Computed values

[r²SCAN+rVV10] β-Si3N4(0001) surface terminated with 6.0 NH2 and 6.0 NH per nm², band of the antisymmetric N-H stretch of weakly hydrogen-bonded NH2 bonded to Si (the lower in wavenumber of 2 such; one mode per cell) at the reacting site after the step Mo(CO)6 → Mo(CO)5* + CO, slab model with a cell area of 1.5 nm² (remark: not checked against measurements; the product may have lower forms): I_IR per cell (E ⊥ surface) = 7.3 km/mol
[LAK on r²SCAN geometries] amorphous In-Ga-Zn-O (In:Ga:Zn = 1:3:2), O atom (neighbours Ga at 1.84 Å (which has 4 O), Ga at 1.88 Å (3 O), Ga at 2.18 Å (5 O); 2.96 Å from the defect) at an O vacancy (charge +1; the missing O was bonded to 3 Ga; nearest metals Ga at 1.7 Å, Ga at 1.9 Å, Ga at 2.2 Å, Ga at 3.4 Å and Ga at 3.5 Å) (remark: a learned potential made the glass; this form is never the stable one in HSE06): s-orbital spin population in the atom's PAW sphere = 0.006 electrons, p spin population ρ_p inside the atom's PAW sphere = 0.088 electrons
[HSE06 on r²SCAN geometries] amorphous In-Ga-Zn-O (In:Ga:Zn = 2:2:1), In atom (bonded to 6 O; 3.67 Å from the defect) at interstitial H (charge -1; as a hydroxyl; nearest metals Zn at 2.5 Å, In at 2.7 Å, In at 2.8 Å, Ga at 2.9 Å and Zn at 2.9 Å) (remark: such values missed their lab check, which had only other elements; a learned potential made the glass; it may ionize in a larger cell; metals trap two of the electrons, and in HSE06 such forms are almost never as stable as charge +1; includes a lasting rearrangement of the glass): quadrupole coupling constant C_Q of ¹¹⁵In = -93 MHz
[HSE06 on r²SCAN geometries] melt-quenched amorphous InGaZnO4 (quench rate 3 K/ps), Zn atom (bonded to 4 O; 3.53 Å from the defect) at an O vacancy (charge 0; the missing O was bonded to 2 Ga and 2 Zn; nearest metals Ga at 1.5 Å, Zn at 1.8 Å, Zn at 1.9 Å, Ga at 2.4 Å and Zn at 3.5 Å) (remark: such values missed their lab check; a learned potential made the glass): ⁶⁷Zn NQCC (C_Q) = -32.2 MHz
[PBE0-D3(BJ)//ωB97X-D3(BJ)] the gas-phase dissociative electron attachment e⁻ + SiMe3(Me-amd) → SiMe3⁻ + Me-amd, Me-amd: N,N'-dimethylacetamidinato (remark: not checked against measurements): 0 K thermochemical threshold energy = 3.17 eV
[B2GP-PLYP-D3(BJ)//ωB97X-D3(BJ)] the gas-phase dissociative ionization e⁻ + RuCpEt(CO)2 → RuCp(CO)2⁺ + C2H5 + 2 e⁻ (remark: not checked against measurements): 0 K thermochemical threshold energy = 9.24 eV
[r²SCAN+rVV10] fluorine-terminated Si(111) surface, reaction H2(g) + F* → H* + HF(g) (exchange with a surface group; the two bonds swap partners) at a surface Si atom, 1.15 nm² simulation cell: interatomic distance of the newly created H-Si bond in the reaction product = 1.49 Å
[transition-state theory on HSE06-D3(BJ)//r²SCAN+rVV10] a-HfO2 with an OH site density of 6.7 sites/nm², reaction Hthd → thd* + H* (by O-H scission; Hthd = 2,2,6,6-tetramethyl-3,5-heptanedione (enol)), cell footprint 2.39 nm², gas pressure set to 10 Pa (remark: r2SCAN+rVV10 missed its lab check on sticking probabilities; a lower path may exist; an unconfirmed saddle; one patch of a glass that a learned potential made; other bonds change too; the product can fall back, so it assumes a further step that takes 1 s; with estimated vibrations): log10(net TOF / s⁻¹) at 150 °C, without competing reactions = 0.6, log10(net TOF / s⁻¹) at 250 °C, without competing reactions = 0.5, log10(net TOF / s⁻¹) at 350 °C, without competing reactions = -0.6, log10(net TOF / s⁻¹) at 450 °C, without competing reactions = -2.5